(100)-oriented marcasite-type NiAs₂ surface, 9.3 Å slab | PBE (remark: doubtful) | mean density of states in a window of roughly ±0.2 eV centred on E_F 0.345 states/eV per atom
WMoGeSi3 (Amm2), (010) surface, 4.6 Å film | RPBE | mean density of states in a window of roughly ±0.2 eV centred on E_F 0.619 states/eV per atom
Zr3TaSe8 (P2/m), sheet, 2 layers | optB86b-vdW | mean density of states in a window of roughly ±0.2 eV centred on E_F 0.312 states/eV per atom
(001)-oriented V₃Si₄As₂ surface (C222), 19.3 Å slab | LDA | mean density of states in a window of roughly ±0.2 eV centred on E_F 0.514 states/eV per atom
(0001)-oriented Ru₃Fe surface (P6₃/mmc), 8.3 Å slab | LDA (remark: doubtful) | mean density of states in a window of roughly ±0.2 eV centred on E_F 1.327 states/eV per atom
NbTiO₄ (Cmmm) | PBE | mean density of states in a window of roughly ±0.2 eV centred on E_F 0.567 states/eV per atom
(101̄0)-oriented PdTiGe surface (P6̄2m), 15.4 Å slab | PBEsol | mean density of states in a window of roughly ±0.2 eV centred on E_F 0.752 states/eV per atom
(112̄0)-oriented ordered Hf₀.₅Zr₀.₅N surface (P6̄m2), 6.3 Å slab | vdW-DF-cx | mean density of states in a window of roughly ±0.2 eV centred on E_F 0.562 states/eV per atom
TaWO4 (Cmmm), (010) surface, 3.5 Å film | r²SCAN (remark: doubtful) | mean density of states in a window of roughly ±0.2 eV centred on E_F 0.439 states/eV per atom
(001)-oriented C54-TiSi₂ surface, 4.3 Å slab | PBE | mean density of states in a window of roughly ±0.2 eV centred on E_F 0.799 states/eV per atom
PbTi₃, film with its surfaces parallel to the (0001) planes, ~10 Å thick, outermost Pb replaced by In | WC | mean density of states in a window of roughly ±0.2 eV centred on E_F 1.317 states/eV per atom | electron spin polarization in an energy window around E_F 11.99 % | maximum spin magnetic moment on a single atom 0.494 μ_B
(001)-oriented CrB-type VB surface, 7.4 Å slab | r²SCAN | mean density of states in a window of roughly ±0.2 eV centred on E_F 0.373 states/eV per atom
GaHf₂Si (Pmn2₁) | PBE | mean density of states in a window of roughly ±0.2 eV centred on E_F 0.452 states/eV per atom
MoTiSe₄ (Pmma), 2D sheet, 3 layers thick | PBE+D3(BJ) | mean density of states in a window of roughly ±0.2 eV centred on E_F 0.560 states/eV per atom
Al, film with its surfaces parallel to the (0001) planes, ~12 Å thick, outermost Al replaced by Ni | PBE | mean density of states in a window of roughly ±0.2 eV centred on E_F 0.610 states/eV per atom
(112̄0)-oriented NbTiZrN₃ surface (P3m1), 6.2 Å slab | PBEsol | mean density of states in a window of roughly ±0.2 eV centred on E_F 0.524 states/eV per atom
(001)-oriented bcc Fe surface (Im3̄m), 8.4 Å slab | WC | mean density of states in a window of roughly ±0.2 eV centred on E_F 1.430 states/eV per atom | electron spin polarization in an energy window around E_F -25.43 % | maximum spin magnetic moment on a single atom 2.893 μ_B
(010)-oriented NbZrHfN₃ surface (Imm2), 6.7 Å slab | LDA | mean density of states in a window of roughly ±0.2 eV centred on E_F 0.322 states/eV per atom
WTiO4 (I-4m2), (100) surface, 5.8 Å film | WC | mean density of states in a window of roughly ±0.2 eV centred on E_F 0.395 states/eV per atom
IrPd (R3̄m) | RPBE | mean density of states in a window of roughly ±0.2 eV centred on E_F 1.192 states/eV per atom | Fermi-surface average of v_F 4.105 10⁵ m/s
Ti3NbAl2C2 (P3m1) | PBE | mean density of states in a window of roughly ±0.2 eV centred on E_F 0.361 states/eV per atom
(100)-oriented orthorhombic PdSe₂ surface, 15.8 Å slab | PBEsol | mean density of states in a window of roughly ±0.2 eV centred on E_F 0.572 states/eV per atom
(100)-oriented TiSi surface (Cmmm), 14.5 Å slab | RPBE (remark: doubtful: the k-mesh, or the interpolation on it, may be too coarse) | mean density of states in a window of roughly ±0.2 eV centred on E_F 0.703 states/eV per atom
(100)-oriented Ni₆SiSe₂ surface (I4mm), 3.5 Å slab | PBE | mean density of states in a window of roughly ±0.2 eV centred on E_F 1.113 states/eV per atom